DFT results

Crystal & Symmetry & Functional & Volume [Å³/atom] \\
\hline
cubic Cl3 Y3 Zn1 & #221 & PBEsol & 24 \\
tetragonal Hg4 Pd2 Pr1 Tl3 & #119 & r²SCAN+rVV10 & 24 \\
monoclinic Cl2 Li3 N3 & #12 & r2SCAN & 14 \\
tetragonal Ba1 H1 N1 & #107 & r²SCAN+rVV10 & 17 \\